Relaxed structures from a DFT study of ZrCl4 adsorbed on hydroxylated MgO(111), with 13.1 bridging OH per nm²

They can include metastable forms and reference structures, such as a clean host or a free molecule. Learned potentials proposed many of the starting structures, and made any amorphous part.

A slab (Cl4H24Mg36O48Zr), relaxed in r2SCAN+rVV10 with the first 36 atoms held:
113
Lattice="10.2758 0 0 -5.1379 8.8991 0 0 0 30" pbc="T T F"
H 0.854 1.482 5
H 5.992 1.482 5
H 3.423 2.966 5
H 8.561 2.966 5
H 0.854 4.449 5
H 5.992 4.449 5
H -1.714 5.932 5
H 3.423 5.932 5
H 0.854 7.415 5
H 5.992 7.415 5
H -1.714 8.898 5
H 3.424 8.898 5
O 0.855 1.48 5.954
O 5.993 1.48 5.954
O 3.424 2.963 5.954
O 8.562 2.963 5.954
O 0.855 4.446 5.954
O 5.993 4.446 5.954
O -1.714 5.929 5.954
O 3.424 5.929 5.954
O 0.855 7.412 5.954
O 5.993 7.412 5.954
O -1.714 8.896 5.954
O 3.424 8.896 5.954
Mg 2.567 1.48 7.016
Mg 7.705 1.48 7.016
Mg -0.002 2.963 7.016
Mg 5.136 2.963 7.016
Mg 2.567 4.446 7.016
Mg 7.705 4.446 7.016
Mg -0.002 5.93 7.016
Mg 5.136 5.93 7.016
Mg -2.57 7.413 7.016
Mg 2.567 7.413 7.016
Mg -0.002 8.896 7.016
Mg 5.136 8.896 7.016
O -0.855 1.486 8.236
O 4.282 1.476 8.237
O 1.712 2.963 8.236
O 6.849 2.963 8.232
O -0.859 4.447 8.235
O 4.279 4.445 8.236
O 1.711 5.93 8.232
O 6.843 5.93 8.236
O -0.86 7.412 8.234
O 4.279 7.414 8.235
O -3.427 8.896 8.232
O 1.712 8.897 8.234
Mg 8.57 0.013 9.442
Mg 0.85 4.432 9.425
Mg -1.732 5.93 9.442
Mg 3.438 5.926 9.425
Mg 0.847 7.426 9.422
Mg 3.417 0 9.459
Mg 0.859 1.476 9.462
Mg 5.993 1.487 9.459
Mg 3.431 2.95 9.454
Mg 8.555 2.961 9.457
Mg 5.994 4.441 9.462
Mg -4.277 7.417 9.456
O 0.007 5.931 10.645
O 2.562 7.406 10.645
O 0 0.005 10.651
O 2.571 1.474 10.658
O 7.712 1.484 10.658
O 0.012 2.985 10.679
O 5.14 2.957 10.658
O 7.698 4.449 10.651
O 2.56 4.458 10.655
O 5.11 5.929 10.678
O -2.578 7.409 10.658
O 0.011 8.873 10.674
Mg 1.709 5.932 11.723
Mg -0.88 4.465 11.837
Mg 4.275 7.442 11.836
Mg 6.875 0.007 11.859
Mg -0.855 1.484 11.931
Mg 4.285 1.472 11.928
Mg 1.736 2.957 11.886
Mg 6.85 2.961 11.928
Mg 4.274 4.421 11.885
Mg 6.844 5.929 11.93
Mg -0.88 7.395 11.86
Mg -3.425 8.894 11.928
O -1.672 3.007 12.947
O 3.428 2.956 12.905
O -1.695 5.928 12.907
O 5.934 7.398 12.946
O 3.415 8.878 12.909
O 6.011 1.43 12.951
O 0.866 1.513 12.956
O 5.958 4.454 12.956
O -1.68 8.855 12.952
O 0.959 4.561 13.08
O 3.274 5.897 13.079
O 0.918 7.301 13.056
H 0.416 4.099 13.743
H 3.951 6.129 13.739
H 0.565 7.918 13.73
H 6.02 1.417 13.91
H 0.905 1.508 13.913
H -1.701 3.063 13.904
H 3.353 3.084 13.858
H 5.946 4.418 13.913
H -1.608 5.846 13.862
H 5.896 7.448 13.903
H -1.678 8.843 13.91
H 3.447 8.763 13.864
Zr 1.679 5.999 14.759
Cl -0.402 4.891 15.643
Cl 3.699 7.218 15.642
Cl 2.784 4.054 15.757
Cl 0.557 7.984 15.816
